Calculated properties

r2SCAN+rVV10 with HSE06 band edges gives a Mo₂B(001)/ZnAs₂(100) stack (remark: this method failed a lab check: a barrier's change between two metals on one substrate) an electron barrier of 0.61 eV and a hole barrier of 0.27 eV.

r2SCAN with hybrid band edges predicts that a-Sc₂O₃/InGaAs₂ (remark: a learned potential made the glass; this method failed its lab check) has an electron barrier of 2.674 eV and a hole barrier of 2.582 eV.

r²SCAN predicts that MgLa on ZnO(0001̄) has an interface energy of -8.10 J/m².

r2SCAN+rVV10 with HSE06 band edges predicts that a CdTe(110)/LiZnP(110) junction has a valence offset (film less substrate) of -0.43 eV and a conduction offset (film less substrate) of -0.99 eV.

HSE predicts that an AgInSe₂(101)/AgInS₂(101) junction (remark: not checked against measurements) has a valence offset (film less substrate) of 0.35 eV and a conduction offset (film less substrate) of -0.22 eV.

r²SCAN predicts that LaPd5 on 3C-SiC(110) has an interface energy of 1.08 J/m².

r2SCAN+rVV10 gives AgCu₂PS₄(010)/Sr₃Ti₂O₇(001) a work of separation of 0.54 J/m², a shortest distance across of 1.79 Å and an interface dipole of 1.37 eV.

r2SCAN+rVV10 with HSE06 band edges gives a Cs₂O(0001)/cubic LaAlO₃(110) junction a valence offset (film less substrate) of 4.06 eV and a conduction offset (film less substrate) of 1.46 eV.

HSE06 with spin–orbit coupling gives the interface of CdTe0.9375Se0.0625 with InSb0.875As0.125, coherently strained to (110)-oriented InSb0.875As0.125 (remark: a layer has next to no gap) a hole barrier from the first layer into the second of -0.672 eV, a theoretical first layer's gap of 1.213 eV and a theoretical second layer's gap of -0.019 eV.

r²SCAN predicts that a SrTi gate electrode on a-Al₂O₃ (remark: a learned potential made the glass; this method failed a lab check: effective work function on HfO₂) has an effective work function of 3.197 eV.

r²SCAN predicts that a crystalline Re₃Hf gate electrode on a-ZrO₂ (remark: a learned potential made the glass) has a work function of the parted electrode of 4.265 eV and a unrelaxed work of separation of 3.840 J/m².

r2SCAN+rVV10 predicts that TaB₂(101̄1)/Cr₂O₃(0001) has a shortest distance across of 2.05 Å and an interface dipole of 0.71 eV.